Simulation summary

crystal  system  theory  remark  result
gas-phase formation of Nb(SiCl3)F4 and HF from NbF5 and SiHCl3 by silylation  -  transition-state theory with Eckart tunneling on CCSD(T)//ωB97X-D3(BJ)  not checked against measurements; its basis overbinds saddles with such heavy atoms, so the barrier is probably too low  log10 of the bimolecular rate constant in cm³/(molecule·s) at 100 °C (high-pressure limit) -39.5; log10 of the bimolecular rate constant in cm³/(molecule·s) at 200 °C (high-pressure limit) -34.3; log10 of the bimolecular rate constant in cm³/(molecule·s) at 300 °C (high-pressure limit) -30.8; log10 of the bimolecular rate constant in cm³/(molecule·s) at 400 °C (high-pressure limit) -28.4
the gas-phase protolysis RuOF4 + HCl → RuOClF3 + HF  -  transition-state theory with Eckart tunneling on PW6B95-D3(BJ)//ωB97X-D3(BJ)  the same calculation in ωB97M-V missed its lab check on rates; part of the path wasn't followed, so the barrier may be higher  log10 of the bimolecular rate constant in cm³/(molecule·s) at 100 °C (high-pressure limit) -19.0; log10 of the bimolecular rate constant in cm³/(molecule·s) at 200 °C (high-pressure limit) -17.7; log10 of the bimolecular rate constant in cm³/(molecule·s) at 300 °C (high-pressure limit) -16.8; log10 of the bimolecular rate constant in cm³/(molecule·s) at 400 °C (high-pressure limit) -16.2
gas-phase reaction HN(CH3)2 + Si(OCH3)(OSiH3)3 → CH3OH + Si(OSiH3)3(N(CH3)2)  second reactant: a molecular model of a methoxy group; surface modeled: silica  transition-state theory with Eckart tunneling on ωB97M-V//ωB97X-D3(BJ)  not checked against measurements  log10 of the bimolecular rate constant in cm³/(molecule·s) at 100 °C (high-pressure limit) -30.0; log10 of the bimolecular rate constant in cm³/(molecule·s) at 200 °C (high-pressure limit) -27.3; log10 of the bimolecular rate constant in cm³/(molecule·s) at 300 °C (high-pressure limit) -25.5; log10 of the bimolecular rate constant in cm³/(molecule·s) at 400 °C (high-pressure limit) -24.2
gas-phase protolysis Pt(MeCp)(CH3)3 + HCOOH → Pt(HCOO)(MeCp)(CH3)2 + CH4  -  transition-state theory with Eckart tunneling on r²SCAN-D4//ωB97X-D3(BJ)  the same calculation in ωB97M-V missed its lab check on rates  log10 of the bimolecular rate constant in cm³/(molecule·s) at 100 °C (high-pressure limit) -34.0; log10 of the bimolecular rate constant in cm³/(molecule·s) at 200 °C (high-pressure limit) -30.1; log10 of the bimolecular rate constant in cm³/(molecule·s) at 300 °C (high-pressure limit) -27.5; log10 of the bimolecular rate constant in cm³/(molecule·s) at 400 °C (high-pressure limit) -25.6
OsO4 + NH3 → OsO2(NH2O)(OH) (addition, gas phase)  -  transition-state theory with Eckart tunneling on PBE0-D3(BJ)//ωB97X-D3(BJ)  not checked against measurements; may be far slower at low pressure  log10 of the bimolecular rate constant in cm³/(molecule·s) at 100 °C (high-pressure limit) -33.6; log10 of the bimolecular rate constant in cm³/(molecule·s) at 200 °C (high-pressure limit) -29.2; log10 of the bimolecular rate constant in cm³/(molecule·s) at 300 °C (high-pressure limit) -26.3; log10 of the bimolecular rate constant in cm³/(molecule·s) at 400 °C (high-pressure limit) -24.2
the gas-phase ligand exchange SiCl(CH3)3 + AlH3 → SiHCl(CH3)2 + AlH2(CH3)  -  transition-state theory with Eckart tunneling on r²SCAN-D4//ωB97X-D3(BJ)  not checked against measurements  log10 of the bimolecular rate constant in cm³/(molecule·s) at 100 °C (high-pressure limit) -25.1; log10 of the bimolecular rate constant in cm³/(molecule·s) at 200 °C (high-pressure limit) -22.8; log10 of the bimolecular rate constant in cm³/(molecule·s) at 300 °C (high-pressure limit) -21.2; log10 of the bimolecular rate constant in cm³/(molecule·s) at 400 °C (high-pressure limit) -20.1
gas-phase abstraction Ru(CH2CHCHCH2)(PhEt) + CH3 → Ru(cyclo[C(CH2CH2)CHCHCHCHCH])(CH2CHCHCH2) + CH4  PhEt: ethylbenzene  transition-state theory with Eckart tunneling on PBE0-D3(BJ)//ωB97X-D3(BJ)  not checked against measurements  log10 of the bimolecular rate constant in cm³/(molecule·s) at 100 °C (high-pressure limit) -18.9; log10 of the bimolecular rate constant in cm³/(molecule·s) at 200 °C (high-pressure limit) -18.0; log10 of the bimolecular rate constant in cm³/(molecule·s) at 300 °C (high-pressure limit) -17.3; log10 of the bimolecular rate constant in cm³/(molecule·s) at 400 °C (high-pressure limit) -16.7
gas-phase protolysis WOCl4 + (CH3)3CNH2 → WO((CH3)3CNH)Cl3 + HCl  -  transition-state theory with Eckart tunneling on PW6B95-D3(BJ)//ωB97X-D3(BJ)  the same calculation in ωB97M-V missed its lab check on rates  log10 of the bimolecular rate constant in cm³/(molecule·s) at 100 °C (high-pressure limit) -19.2; log10 of the bimolecular rate constant in cm³/(molecule·s) at 200 °C (high-pressure limit) -18.4; log10 of the bimolecular rate constant in cm³/(molecule·s) at 300 °C (high-pressure limit) -17.9; log10 of the bimolecular rate constant in cm³/(molecule·s) at 400 °C (high-pressure limit) -17.4
gas-phase protolysis CoCp2 + HCl → CoCpCl + CpH  -  transition-state theory with Eckart tunneling on r²SCAN-D4//ωB97X-D3(BJ)  the same calculation in ωB97M-V missed its lab check on rates; a lower saddle may exist; needs a change of spin, so may be far slower; a path in another spin may be far faster  log10 of the high-pressure limiting rate coefficient in cm³ molecule⁻¹ s⁻¹ for the doublet channel at 100 °C -23.8; log10 of the high-pressure limiting rate coefficient in cm³ molecule⁻¹ s⁻¹ for the doublet channel at 200 °C -21.5; log10 of the high-pressure limiting rate coefficient in cm³ molecule⁻¹ s⁻¹ for the doublet channel at 300 °C -20.0; log10 of the high-pressure limiting rate coefficient in cm³ molecule⁻¹ s⁻¹ for the doublet channel at 400 °C -19.0
the gas-phase oxidative addition Ir(acac)(CO)2 + CH3OH → IrH(CH3O)(acac)(CO)2  acac: acetylacetonate  transition-state theory with Eckart tunneling on ωB97M-V//ωB97X-D3(BJ)  this method missed its lab check on rates; may be far slower at low pressure  log10 of the bimolecular rate constant in cm³/(molecule·s) at 100 °C (high-pressure limit) -37.7; log10 of the bimolecular rate constant in cm³/(molecule·s) at 200 °C (high-pressure limit) -32.9; log10 of the bimolecular rate constant in cm³/(molecule·s) at 300 °C (high-pressure limit) -29.6; log10 of the bimolecular rate constant in cm³/(molecule·s) at 400 °C (high-pressure limit) -27.3
the gas-phase reaction HF + Si(OH)(OSiH3)3 → H2O + SiF(OSiH3)3  second reactant: a molecular model of a lone silanol; surface modeled: silica  transition-state theory with Eckart tunneling on r²SCAN-D4//ωB97X-D3(BJ)  not checked against measurements  log10 of the bimolecular rate constant in cm³/(molecule·s) at 100 °C (high-pressure limit) -22.9; log10 of the bimolecular rate constant in cm³/(molecule·s) at 200 °C (high-pressure limit) -21.1; log10 of the bimolecular rate constant in cm³/(molecule·s) at 300 °C (high-pressure limit) -19.9; log10 of the bimolecular rate constant in cm³/(molecule·s) at 400 °C (high-pressure limit) -19.0
gas-phase ligand exchange ScCp3 + Al(CH3)3 → Sc(CH3)Cp2 + Al(CH3)2Cp  -  transition-state theory with Eckart tunneling on ωB97M-V//ωB97X-D3(BJ)  not checked against measurements; overstated, as the saddle lies below the reactants  log10 of the bimolecular rate constant in cm³/(molecule·s) at 100 °C (high-pressure limit) -14.8; log10 of the bimolecular rate constant in cm³/(molecule·s) at 200 °C (high-pressure limit) -14.6; log10 of the bimolecular rate constant in cm³/(molecule·s) at 300 °C (high-pressure limit) -14.6; log10 of the bimolecular rate constant in cm³/(molecule·s) at 400 °C (high-pressure limit) -14.5
gas-phase reaction SiCl3(CH2CH2CH3) + cyclo[OSiH2OSiH2OSiH2OSiH2] → SiCl2(CH2CH2CH3)(OSiH2OSiH2OSiH2OSiH2Cl)  second reactant: a molecular model of a siloxane ring of four Si; surface modeled: silica  transition-state theory with Eckart tunneling on PW6B95-D3(BJ)//ωB97X-D3(BJ)  not checked against measurements; part of the path wasn't followed, so the barrier may be higher  log10 of the bimolecular rate constant in cm³/(molecule·s) at 100 °C (high-pressure limit) -31.0; log10 of the bimolecular rate constant in cm³/(molecule·s) at 200 °C (high-pressure limit) -28.0; log10 of the bimolecular rate constant in cm³/(molecule·s) at 300 °C (high-pressure limit) -26.0; log10 of the bimolecular rate constant in cm³/(molecule·s) at 400 °C (high-pressure limit) -24.5
gas-phase reaction MoF6 + C6H5OH → Mo(OC6H5)F5 + HF  second reactant: a molecular model of a phenolic hydroxyl; surface modeled: an oxidised carbon mask, or a resist  transition-state theory with Eckart tunneling on ωB97M-V//ωB97X-D3(BJ)  not checked against measurements  log10 of the bimolecular rate constant in cm³/(molecule·s) at 100 °C (high-pressure limit) -23.0; log10 of the bimolecular rate constant in cm³/(molecule·s) at 200 °C (high-pressure limit) -21.4; log10 of the bimolecular rate constant in cm³/(molecule·s) at 300 °C (high-pressure limit) -20.4; log10 of the bimolecular rate constant in cm³/(molecule·s) at 400 °C (high-pressure limit) -19.6
gas-phase protolysis RuCp2 + HCOOH → Ru(HCOO)Cp + CpH  -  transition-state theory with Eckart tunneling on PW6B95-D3(BJ)//ωB97X-D3(BJ)  the same calculation in ωB97M-V missed its lab check on rates  log10 of the bimolecular rate constant in cm³/(molecule·s) at 100 °C (high-pressure limit) -39.5; log10 of the bimolecular rate constant in cm³/(molecule·s) at 200 °C (high-pressure limit) -34.0; log10 of the bimolecular rate constant in cm³/(molecule·s) at 300 °C (high-pressure limit) -30.3; log10 of the bimolecular rate constant in cm³/(molecule·s) at 400 °C (high-pressure limit) -27.8
gas-phase reaction Ru(C2H5)Cp(CO) + C6H5OH → RuH(OC6H5)(C2H5)Cp(CO)  second reactant: a molecular model of a phenolic hydroxyl; surface modeled: an oxidised carbon mask, or a resist  transition-state theory with Eckart tunneling on PBE0-D3(BJ)//ωB97X-D3(BJ)  not checked against measurements  log10 of the bimolecular rate constant in cm³/(molecule·s) at 100 °C (high-pressure limit) -27.3; log10 of the bimolecular rate constant in cm³/(molecule·s) at 200 °C (high-pressure limit) -25.0; log10 of the bimolecular rate constant in cm³/(molecule·s) at 300 °C (high-pressure limit) -23.4; log10 of the bimolecular rate constant in cm³/(molecule·s) at 400 °C (high-pressure limit) -22.2
the gas-phase reaction Hf(CH3)2Cp2 + cyclo[NHSiH2NHSiH2] → Hf(NHSiH2NHSiH2CH3)(CH3)Cp2  second reactant: a molecular model of a silazane ring of two Si; surface modeled: silicon nitride  transition-state theory with Eckart tunneling on PBE0-D3(BJ)//ωB97X-D3(BJ)  not checked against measurements; a structure keeps a stray imaginary mode  log10 of the bimolecular rate constant in cm³/(molecule·s) at 100 °C (high-pressure limit) -24.1; log10 of the bimolecular rate constant in cm³/(molecule·s) at 200 °C (high-pressure limit) -22.6; log10 of the bimolecular rate constant in cm³/(molecule·s) at 300 °C (high-pressure limit) -21.7; log10 of the bimolecular rate constant in cm³/(molecule·s) at 400 °C (high-pressure limit) -21.0
gas-phase abstraction Rh(acac)3 + OH → Rh(CH3C(O)CHC(CH2)O)(acac)2 + H2O  acac: acetylacetonate  transition-state theory with Eckart tunneling on r²SCAN-D4//ωB97X-D3(BJ)  not checked against measurements; overstated, as the saddle lies below the reactants  log10 of the bimolecular rate constant in cm³/(molecule·s) at 100 °C (high-pressure limit) -9.3; log10 of the bimolecular rate constant in cm³/(molecule·s) at 200 °C (high-pressure limit) -9.6; log10 of the bimolecular rate constant in cm³/(molecule·s) at 300 °C (high-pressure limit) -10.0; log10 of the bimolecular rate constant in cm³/(molecule·s) at 400 °C (high-pressure limit) -10.3
ligand-exchange pathway from SiHCl3 + SiH(CH3)3 to SiH2Cl2 + SiCl(CH3)3 in the gas phase  -  transition-state theory with Eckart tunneling on CCSD(T)//ωB97X-D3(BJ)  not checked against measurements  log10 of the bimolecular rate constant in cm³/(molecule·s) at 100 °C (high-pressure limit) -38.4; log10 of the bimolecular rate constant in cm³/(molecule·s) at 200 °C (high-pressure limit) -33.4; log10 of the bimolecular rate constant in cm³/(molecule·s) at 300 °C (high-pressure limit) -30.1; log10 of the bimolecular rate constant in cm³/(molecule·s) at 400 °C (high-pressure limit) -27.8
protolytic cleavage of a ligand from RhCl(CO)2 by (CH3)2NNH2 yielding Rh(CH3N(CH3)NH)(CO)2 and HCl in the gas phase  -  transition-state theory with Eckart tunneling on PW6B95-D3(BJ)//ωB97X-D3(BJ)  the same calculation in ωB97M-V missed its lab check on rates; overstated, as the saddle lies below the reactants; the pair may be trapped as a complex  log10 of the bimolecular rate constant in cm³/(molecule·s) at 100 °C (high-pressure limit) -10.8; log10 of the bimolecular rate constant in cm³/(molecule·s) at 200 °C (high-pressure limit) -11.9; log10 of the bimolecular rate constant in cm³/(molecule·s) at 300 °C (high-pressure limit) -12.7; log10 of the bimolecular rate constant in cm³/(molecule·s) at 400 °C (high-pressure limit) -13.2
the gas-phase abstraction MoO2Br2 + H → MoO2Br + HBr  -  transition-state theory with Eckart tunneling on PW6B95-D3(BJ)//ωB97X-D3(BJ)  not checked against measurements; a far lower saddle may exist; another path may be far faster  log10 of the bimolecular rate constant in cm³/(molecule·s) at 100 °C (high-pressure limit) -13.8; log10 of the bimolecular rate constant in cm³/(molecule·s) at 200 °C (high-pressure limit) -13.1; log10 of the bimolecular rate constant in cm³/(molecule·s) at 300 °C (high-pressure limit) -12.7; log10 of the bimolecular rate constant in cm³/(molecule·s) at 400 °C (high-pressure limit) -12.3
gas-phase conversion of WO2Cl2 to WO2(CH3O)Cl via protonolysis by CH3OH with release of HCl  -  transition-state theory with Eckart tunneling on PBE0-D3(BJ)//ωB97X-D3(BJ)  the same calculation in ωB97M-V missed its lab check on rates  log10 of the bimolecular rate constant in cm³/(molecule·s) at 100 °C (high-pressure limit) -16.9; log10 of the bimolecular rate constant in cm³/(molecule·s) at 200 °C (high-pressure limit) -16.3; log10 of the bimolecular rate constant in cm³/(molecule·s) at 300 °C (high-pressure limit) -15.9; log10 of the bimolecular rate constant in cm³/(molecule·s) at 400 °C (high-pressure limit) -15.6
gas-phase formation of In(SiHCl2)Cl2 and HCl from InCl3 and SiH2Cl2 by silylation  -  transition-state theory with Eckart tunneling on PW6B95-D3(BJ)//ωB97X-D3(BJ)  not checked against measurements  log10 of the bimolecular rate constant in cm³/(molecule·s) at 100 °C (high-pressure limit) -34.5; log10 of the bimolecular rate constant in cm³/(molecule·s) at 200 °C (high-pressure limit) -30.3; log10 of the bimolecular rate constant in cm³/(molecule·s) at 300 °C (high-pressure limit) -27.5; log10 of the bimolecular rate constant in cm³/(molecule·s) at 400 °C (high-pressure limit) -25.5
gas-phase abstraction Ir(EtCp)(cod) + OH → Ir(cyclo[C(CHCH3)CHCHCHCH])(cod) + H2O  cod: 1,5-cyclooctadiene  transition-state theory with Eckart tunneling on r²SCAN-D4//ωB97X-D3(BJ)  not checked against measurements; overstated, as the saddle lies below the reactants  log10 of the bimolecular rate constant in cm³/(molecule·s) at 100 °C (high-pressure limit) -9.3; log10 of the bimolecular rate constant in cm³/(molecule·s) at 200 °C (high-pressure limit) -9.3; log10 of the bimolecular rate constant in cm³/(molecule·s) at 300 °C (high-pressure limit) -9.5; log10 of the bimolecular rate constant in cm³/(molecule·s) at 400 °C (high-pressure limit) -9.9
gas-phase reaction Si(CH3)2(N(CH3)2)2 + SiF(OH)(OSiH3)2 → Si(CH3)2(N(CH3)2)(OSiF(OSiH3)2) + HN(CH3)2  second reactant: a molecular model of a silanol beside a fluoride; surface modeled: silica  transition-state theory with Eckart tunneling on PBE0-D3(BJ)//ωB97X-D3(BJ)  not checked against measurements; part of the path wasn't followed, so the barrier may be higher  log10 of the bimolecular rate constant in cm³/(molecule·s) at 100 °C (high-pressure limit) -21.7; log10 of the bimolecular rate constant in cm³/(molecule·s) at 200 °C (high-pressure limit) -21.0; log10 of the bimolecular rate constant in cm³/(molecule·s) at 300 °C (high-pressure limit) -20.5; log10 of the bimolecular rate constant in cm³/(molecule·s) at 400 °C (high-pressure limit) -20.1
gas-phase reaction HfCpCl3 + Si(OCH3)(OSiH3)3 → Hf(OSi(OSiH3)3)Cl3 + cyclo[CH(CH3)CHCHCHCH]  second reactant: a molecular model of a methoxy group; surface modeled: silica  transition-state theory with Eckart tunneling on PBE0-D3(BJ)//ωB97X-D3(BJ)  not checked against measurements; another of the model's groups binds in the highest saddle, which may lie too low  log10 of the bimolecular rate constant in cm³/(molecule·s) at 100 °C (high-pressure limit) -52.0; log10 of the bimolecular rate constant in cm³/(molecule·s) at 200 °C (high-pressure limit) -44.8; log10 of the bimolecular rate constant in cm³/(molecule·s) at 300 °C (high-pressure limit) -40.0; log10 of the bimolecular rate constant in cm³/(molecule·s) at 400 °C (high-pressure limit) -36.6
gas-phase conversion of MoO2Br2 to MoO2(HCOO)Br via protonolysis by HCOOH with release of HBr  -  transition-state theory with Eckart tunneling on r²SCAN-D4//ωB97X-D3(BJ)  the same calculation in ωB97M-V missed its lab check on rates  log10 of the bimolecular rate constant in cm³/(molecule·s) at 100 °C (high-pressure limit) -19.4; log10 of the bimolecular rate constant in cm³/(molecule·s) at 200 °C (high-pressure limit) -18.4; log10 of the bimolecular rate constant in cm³/(molecule·s) at 300 °C (high-pressure limit) -17.7; log10 of the bimolecular rate constant in cm³/(molecule·s) at 400 °C (high-pressure limit) -17.2
the gas-phase ligand exchange SiH3N(CH3)2 + Al(CH3)2Cl → SiH2ClN(CH3)2 + AlH(CH3)2  -  transition-state theory with Eckart tunneling on CCSD(T)//ωB97X-D3(BJ)  not checked against measurements  log10 of the bimolecular rate constant in cm³/(molecule·s) at 100 °C (high-pressure limit) -22.9; log10 of the bimolecular rate constant in cm³/(molecule·s) at 200 °C (high-pressure limit) -21.4; log10 of the bimolecular rate constant in cm³/(molecule·s) at 300 °C (high-pressure limit) -20.4; log10 of the bimolecular rate constant in cm³/(molecule·s) at 400 °C (high-pressure limit) -19.7
gas-phase protolysis WH2Cp2 + HI → WH2CpI + CpH  -  transition-state theory with Eckart tunneling on PW6B95-D3(BJ)//ωB97X-D3(BJ)  the same calculation in ωB97M-V missed its lab check on rates  log10 of the bimolecular rate constant in cm³/(molecule·s) at 100 °C (high-pressure limit) -25.6; log10 of the bimolecular rate constant in cm³/(molecule·s) at 200 °C (high-pressure limit) -22.5; log10 of the bimolecular rate constant in cm³/(molecule·s) at 300 °C (high-pressure limit) -20.9; log10 of the bimolecular rate constant in cm³/(molecule·s) at 400 °C (high-pressure limit) -19.7
RhCl3 + CH3 → RhCl2 + CH3Cl (abstraction, gas phase)  -  transition-state theory with Eckart tunneling on ωB97M-V//ωB97X-D3(BJ)  not checked against measurements; in ωB97M-V at 300 °C it's limited by collisions, so only an upper bound; a ground state's spin is unsure; needs a change of spin, so may be far slower; overstated, as the saddle lies below the reactants  log10 of the high-pressure limiting rate coefficient in cm³ molecule⁻¹ s⁻¹ for the doublet channel at 100 °C -9.2; log10 of the high-pressure limiting rate coefficient in cm³ molecule⁻¹ s⁻¹ for the doublet channel at 200 °C -9.2; log10 of the high-pressure limiting rate coefficient in cm³ molecule⁻¹ s⁻¹ for the doublet channel at 300 °C -9.1; log10 of the high-pressure limiting rate coefficient in cm³ molecule⁻¹ s⁻¹ for the doublet channel at 400 °C -9.1
RuOF4 + NH3 → Ru(NH2)(OH)F4 (addition, gas phase)  -  transition-state theory with Eckart tunneling on PBE0-D3(BJ)//ωB97X-D3(BJ)  not checked against measurements; spin-contaminated; needs a change of spin, so may be far slower; may be far slower at low pressure  base-10 logarithm of the bimolecular rate constant in cm³ molecule⁻¹ s⁻¹ for the triplet path at 100 °C in the high-pressure limit -22.4; base-10 logarithm of the bimolecular rate constant in cm³ molecule⁻¹ s⁻¹ for the triplet path at 200 °C in the high-pressure limit -20.5; base-10 logarithm of the bimolecular rate constant in cm³ molecule⁻¹ s⁻¹ for the triplet path at 300 °C in the high-pressure limit -19.1; base-10 logarithm of the bimolecular rate constant in cm³ molecule⁻¹ s⁻¹ for the triplet path at 400 °C in the high-pressure limit -18.1
formation of SiH2ClSiClF2 from SiH2Cl2 and SiF2 via gas-phase insertion  -  transition-state theory with Eckart tunneling on CCSD(T)//ωB97X-D3(BJ)  the same calculation in ωB97M-V missed its lab check on rates; may be far slower at low pressure  log10 of the bimolecular rate constant in cm³/(molecule·s) at 100 °C (high-pressure limit) -24.0; log10 of the bimolecular rate constant in cm³/(molecule·s) at 200 °C (high-pressure limit) -22.0; log10 of the bimolecular rate constant in cm³/(molecule·s) at 300 °C (high-pressure limit) -20.6; log10 of the bimolecular rate constant in cm³/(molecule·s) at 400 °C (high-pressure limit) -19.7